- amorphous SiO2 with 4.1 OH per nm², reaction PhSH → SPh* + H* (by S-H scission, opening one of the surface's Si-O bonds; PhSH = benzenethiol), 1.45 nm² cell: r2SCAN+rVV10 (remark: one patch of a glass that a learned potential made; the slab has a lower form) d<sub>TS</sub>(H–O) of the bond formed in the reaction 1.29 angstrom, d<sub>TS</sub>(S–Si) of the bond formed in the reaction 2.37 angstrom, d<sub>TS</sub>(S–H) of the bond cleaved in the reaction 1.56 angstrom, d<sub>TS</sub>(O–Si) of the bond cleaved in the reaction 1.87 angstrom, lower bound on the magnitude of the imaginary vibrational frequency at the transition state 937 cm-1
- amorphous Al<sub>2</sub>O<sub>3</sub> surface bearing 7.2 OH groups per nm², reaction OH* + OctSH → C8H17S* + H2O (OctSH = 1-octanethiol), 2.22 nm² cell: r2SCAN+rVV10 (remark: one patch of a glass that a learned potential made; the slab has a lower form) d<sub>TS</sub>(H–O) of the bond formed in the reaction 1.16 angstrom, d<sub>TS</sub>(Al–S) of the bond formed in the reaction 2.77 angstrom, d<sub>TS</sub>(S–H) of the bond cleaved in the reaction 1.70 angstrom, d<sub>TS</sub>(Al–O) of the bond cleaved in the reaction 1.85 angstrom, lower bound on the magnitude of the imaginary vibrational frequency at the transition state 489 cm-1, ZPE(TS) − ZPE(separated reactants) 0.00 eV